Computed values

Calculations on a Hf-for-C substitution in 4H-CSi [P6$_{3}$mc] (4H structure, Hf relaxed to an interstitial-like position next to the vacant hexagonal carbon site, defect charge +2, 1×10²⁰ defects per cm³, excluding scattering by free carriers, mean over crystal directions) with r²SCAN + T-matrix and Boltzmann transport (remark: this method missed its lab check on dopants that give free carriers; the defect's scattering is probably a little low) yield a reduction of the lattice thermal conductivity at 300 K of 78 % and an added thermal resistivity at 300 K of 8.3 m K/kW.